Calculated properties

Q: What does r2SCAN+rVV10 give for the rubidium copper selenide RbCuSe (space group Cmcm, orthorhombic)?
A: The volume per atom is 35.0 Å3/atom.

Task: estimate the r²SCAN result for the tin niobium oxide Sn2Nb2O7 (space group I4_1, tetragonal).
Answer: volume per atom 13.9 Å3/atom